Calculations on the reaction H(g) + Cl* → HCl(g) (abstraction by a radical) at a surface Si atom on strained Si(001)-2x1:Cl (+1.5% in-plane, negative for compression) (surface supercell of 2.44 nm²) with HSE06-D3(BJ)//r²SCAN+rVV10 with a ωB97M-V cluster correction (remark: not checked against measurements) yield an adsorption energy before reaction (negative if bound) of 0.02 eV, a reaction energy (from the separated reactants to the separated products) of -0.29 eV, a reaction energy (from the separated reactants to the adsorbed products, before desorption) of -0.44 eV and a desorption energy of the gaseous product of 0.14 eV.
Calculations on the etch step (*Si)2(*SiH)GeH + H2O(g) → (*Si)(*SiH)GeH(OH) + *SiH (H2O breaking the Ge-Si back bond) on Si0.5Ge0.5(100)-(2×1), with one H on each dimer atom (initial bond lengths at one Ge site: Ge–H 1.54 Å, Ge–Si 2.40, 2.41, 2.44 Å, cell area 1.22 nm²) with RPBE//r²SCAN+rVV10 (remark: not checked against measurements; one random arrangement of the alloy) yield an adsorption energy before reaction (negative if bound) of 0.12 eV and a reaction energy (from the separated reactants to the product) of 0.99 eV.
With rev-vdW-DF2//r²SCAN+rVV10, we obtain for the ligand transfer F* + Zn(C2H5)2 → C2H5* + ZnF(C2H5), which hands C2H5 to a top Hf atom (originally bonded to 5 F and 1 O) on amorphous HfO2 with 6.7 F per nm² (1.19 nm² cell) (remark: not checked against measurements; one patch of a glass that a learned potential made; the surface is metastable, as it has a lower form) an adsorption energy before reaction (negative if bound) of -0.79 eV, a reaction energy (from the separated reactants to the separated products) of 1.02 eV, a reaction energy (from the separated reactants to the adsorbed products, before desorption) of 0.12 eV and a desorption energy of the gaseous product of 0.90 eV.
Calculations on the reaction N-H* + SiH3(NiPr2) → N-SiH3* + HNiPr2 (first ligand exchange) on NH2/NH-terminated β-Si3N4(0001) (6.0 NH2 nm⁻², 6.0 NH nm⁻²) (surface supercell of 1.50 nm²) with HSE06-D3(BJ)//r²SCAN+rVV10 (remark: not checked against measurements) yield an adsorption energy before reaction (negative if bound) of -0.61 eV, a reaction energy (from the separated reactants to the separated products) of -0.51 eV, a reaction energy (from the separated reactants to the adsorbed products, before desorption) of -0.83 eV and a desorption energy of the gaseous product of 0.32 eV.